Computed values

1. orthorhombic Sr4AsNTe [#63]: r2SCAN+rVV10 shifted to the HSE06 gap refractive index extrapolated to infinite wavelength 2.53, ion-clamped dielectric constant 6.41, refractive index n (λ = 589 nm) 2.91, long-wavelength birefringence 0.055, Δn(589 nm) 0.145, E_onset (direct absorption, α = 1/μm) 1.79 eV
2. RhPd2PtGe2 [Pmc21]: r²SCAN average imaginary part of the interband relative permittivity (800–2500 nm) 37
3. tetragonal Ba3FeSbO7 [#107], Mössbauer signal from 121Sb nuclei: r²SCAN Sb Mössbauer isomer shift with respect to InSb 7.58 mm/s, eQV_zz(Sb) 9.72 mm/s, principal EFG component V_zz at the Sb site -22.2 ×10²¹ V/m², EFG asymmetry (Sb) 0.00
4. Rb2U3O8(TeO3)2 [P-1]: r²SCAN hull distance 0.0 meV atom⁻¹, E_coh 5.53 eV/atom, crystal density 5.96 g/cm^3, DFT+SOC formation energy -2.578 eV/atom